{"formula": "GeCSi6", "sg": "Cm", "case": "(010) surface, 5.6 Å film", "xc": "DFT-PBEsol", "density of states within about 0.2 eV of the Fermi level [states/eV per atom]": 0.252}
{"formula": "MnP-type ZrTe", "case": "(001)-oriented surface, 10.5 Å film", "xc": "DFT-PBE", "density of states within about 0.2 eV of the Fermi level [states/eV per atom]": 0.925}
{"formula": "Zr2PtNi", "sg": "Amm2", "case": "(010)-oriented surface, 6.7 Å film", "xc": "DFT-PBEsol", "density of states within about 0.2 eV of the Fermi level [states/eV per atom]": 0.921}
{"formula": "hexagonal MnNiGe", "case": "(11-20)-oriented surface, 8.2 Å film", "xc": "DFT-PBE", "density of states within about 0.2 eV of the Fermi level [states/eV per atom]": 0.781, "spin polarisation near the Fermi level [%]": -33.58, "largest spin moment on one atom [μB]": 3.157}
{"formula": "FePt2Hg", "sg": "P4/mmm", "case": "(110) surface, 6.1 Å film", "xc": "DFT (LDA)", "density of states within about 0.2 eV of the Fermi level [states/eV per atom]": 0.734, "spin polarisation near the Fermi level [%]": -59.39, "largest spin moment on one atom [μB]": 3.309}
{"formula": "Sr2RuNbO6", "sg": "I4/m", "xc": "DFT-PBEsol", "density of states within about 0.2 eV of the Fermi level [states/eV per atom]": 0.332, "spin polarisation near the Fermi level [%]": -72.50, "largest spin moment on one atom [μB]": 0.574}
{"formula": "ScVGe4", "sg": "F222", "case": "(110)-oriented surface, 4.4 Å film", "xc": "DFT-PBE", "density of states within about 0.2 eV of the Fermi level [states/eV per atom]": 0.643}
{"formula": "Hf2CN", "sg": "P4/mmm", "xc": "rev-vdW-DF2", "density of states within about 0.2 eV of the Fermi level [states/eV per atom]": 0.215, "mean Fermi velocity [10⁵ m/s]": 9.129}
{"formula": "ordered WGe0.5Si1.5", "sg": "Amm2", "case": "(010)-oriented surface, 9.1 Å film", "xc": "DFT-PBEsol", "remark": "doubtful", "density of states within about 0.2 eV of the Fermi level [states/eV per atom]": 0.488}
{"formula": "rock-salt TiN", "sg": "Fm-3m", "case": "(001) surface, 16.8 Å film", "xc": "vdW-DF", "density of states within about 0.2 eV of the Fermi level [states/eV per atom]": 0.421}
{"formula": "rock-salt LaP", "sg": "Fm-3m", "case": "(001) surface, 15.1 Å film", "xc": "WC", "remark": "doubtful", "density of states within about 0.2 eV of the Fermi level [states/eV per atom]": 0.066}
{"formula": "Hf3ZrSe7Te", "sg": "Cm", "case": "2D sheet, 2 layers", "xc": "DFT (LDA)", "remark": "doubtful", "density of states within about 0.2 eV of the Fermi level [states/eV per atom]": 0.116}